Crystal, Space group, Theory, Result
triclinic C12H8Hg2I4N6, #2, r²SCAN+rVV10, average atomic basin volume of mercury from Bader analysis 24.8 Å3; average atomic basin volume of carbon from Bader analysis 9.6 Å3; average atomic basin volume of nitrogen from Bader analysis 13.5 Å3; average atomic basin volume of hydrogen from Bader analysis 6.5 Å3; average atomic basin volume of iodine from Bader analysis 48.1 Å3
orthorhombic Ba3Rh3In, #63, r²SCAN, average atomic basin volume of barium from Bader analysis 28.0 Å3; average atomic basin volume of rhodium from Bader analysis 27.4 Å3; average atomic basin volume of indium from Bader analysis 26.1 Å3
trigonal HfZr3Sn2N2, #156, r²SCAN, average atomic basin volume of hafnium from Bader analysis 14.0 Å3; average atomic basin volume of zirconium from Bader analysis 14.6 Å3; average atomic basin volume of tin from Bader analysis 27.1 Å3; average atomic basin volume of nitrogen from Bader analysis 12.5 Å3
NiPd2Cu6, C2/m, r²SCAN, average atomic basin volume of nickel from Bader analysis 11.2 Å3; average atomic basin volume of palladium from Bader analysis 15.4 Å3; average atomic basin volume of copper from Bader analysis 11.3 Å3
cubic Zr6Zn23Si, #225, r²SCAN, average atomic basin volume of zirconium from Bader analysis 15.2 Å3; average atomic basin volume of zinc from Bader analysis 15.1 Å3; average atomic basin volume of silicon from Bader analysis 22.5 Å3
monoclinic Cu2(SO4)3, #15, r²SCAN, average atomic basin volume of copper from Bader analysis 9.5 Å3; average atomic basin volume of sulfur from Bader analysis 3.6 Å3; average atomic basin volume of oxygen from Bader analysis 15.2 Å3
monoclinic Li3Pm2ErS6, #12, r²SCAN, average atomic basin volume of lithium from Bader analysis 4.0 Å3; average atomic basin volume of promethium from Bader analysis 17.9 Å3; average atomic basin volume of erbium from Bader analysis 14.6 Å3; average atomic basin volume of sulfur from Bader analysis 32.0 Å3
monoclinic Am2Ti3O8, #12, r²SCAN+U, average atomic basin volume of americium from Bader analysis 20.1 Å3; average atomic basin volume of titanium from Bader analysis 7.2 Å3; average atomic basin volume of oxygen from Bader analysis 13.5 Å3
MgZrNi4, F-43m, r²SCAN, average atomic basin volume of magnesium from Bader analysis 5.5 Å3; average atomic basin volume of zirconium from Bader analysis 14.2 Å3; average atomic basin volume of nickel from Bader analysis 14.8 Å3
C6H16BrN, P21, r²SCAN+rVV10, average atomic basin volume of carbon from Bader analysis 8.9 Å3; average atomic basin volume of hydrogen from Bader analysis 6.3 Å3; average atomic basin volume of nitrogen from Bader analysis 10.2 Å3; average atomic basin volume of bromine from Bader analysis 42.4 Å3
rhombohedral Sc8Sb3PTe4, #166, r²SCAN, average atomic basin volume of scandium from Bader analysis 12.2 Å3; average atomic basin volume of antimony from Bader analysis 37.6 Å3; average atomic basin volume of phosphorus from Bader analysis 30.8 Å3; average atomic basin volume of tellurium from Bader analysis 38.5 Å3
triclinic C7H7Cl5Ru, #2, r²SCAN+rVV10, average atomic basin volume of ruthenium from Bader analysis 14.4 Å3; average atomic basin volume of carbon from Bader analysis 9.7 Å3; average atomic basin volume of hydrogen from Bader analysis 5.7 Å3; average atomic basin volume of chlorine from Bader analysis 28.9 Å3
triclinic Ag2CrF6, #2, r²SCAN+U, average atomic basin volume of silver from Bader analysis 18.0 Å3; average atomic basin volume of chromium from Bader analysis 6.6 Å3; average atomic basin volume of fluorine from Bader analysis 13.1 Å3
cubic CaSnB12, #225, r²SCAN, average atomic basin volume of calcium from Bader analysis 13.3 Å3; average atomic basin volume of tin from Bader analysis 19.5 Å3; average atomic basin volume of boron from Bader analysis 9.3 Å3
orthorhombic Ca3MgIn, #63, r²SCAN, average atomic basin volume of calcium from Bader analysis 19.1 Å3; average atomic basin volume of magnesium from Bader analysis 44.1 Å3; average atomic basin volume of indium from Bader analysis 57.9 Å3
triclinic Hg2P2O7·2H2O, #2, r²SCAN, average atomic basin volume of mercury from Bader analysis 18.5 Å3; average atomic basin volume of hydrogen from Bader analysis 1.8 Å3; average atomic basin volume of phosphorus from Bader analysis 2.9 Å3; average atomic basin volume of oxygen from Bader analysis 15.3 Å3
orthorhombic Er2Al, #62, r²SCAN, average atomic basin volume of erbium from Bader analysis 20.8 Å3; average atomic basin volume of aluminum from Bader analysis 34.4 Å3
tetragonal CoFeAlO4, #76, r²SCAN+U, average atomic basin volume of cobalt from Bader analysis 8.6 Å3; average atomic basin volume of iron from Bader analysis 9.4 Å3; average atomic basin volume of aluminum from Bader analysis 3.2 Å3; average atomic basin volume of oxygen from Bader analysis 12.2 Å3
rhombohedral Y2Fe17, -, r²SCAN, average atomic basin volume of yttrium from Bader analysis 14.7 Å3; average atomic basin volume of iron from Bader analysis 13.6 Å3
orthorhombic LaYCo2Si4, #38, r²SCAN, average atomic basin volume of lanthanum from Bader analysis 20.0 Å3; average atomic basin volume of yttrium from Bader analysis 15.0 Å3; average atomic basin volume of cobalt from Bader analysis 14.8 Å3; average atomic basin volume of silicon from Bader analysis 17.9 Å3
tetragonal V4S9Br4, #129, r²SCAN+rVV10, average atomic basin volume of vanadium from Bader analysis 9.2 Å3; average atomic basin volume of sulfur from Bader analysis 24.9 Å3; average atomic basin volume of bromine from Bader analysis 33.3 Å3
tetragonal TiNi12Sn3, #123, r²SCAN, average atomic basin volume of titanium from Bader analysis 8.9 Å3; average atomic basin volume of nickel from Bader analysis 11.9 Å3; average atomic basin volume of tin from Bader analysis 14.7 Å3
orthorhombic Mg3Zn3In8, #71, r²SCAN, average atomic basin volume of magnesium from Bader analysis 9.0 Å3; average atomic basin volume of zinc from Bader analysis 19.0 Å3; average atomic basin volume of indium from Bader analysis 29.3 Å3
hexagonal CuSb, #194, r²SCAN, average atomic basin volume of copper from Bader analysis 13.6 Å3; average atomic basin volume of antimony from Bader analysis 24.9 Å3